{"compound": "AuGaSe2", "space_group": "P1", "system": "on the lattice of AuGaTe2", "method": "HSE06+D3(BJ)", "calculated band gap [eV]": 1.76}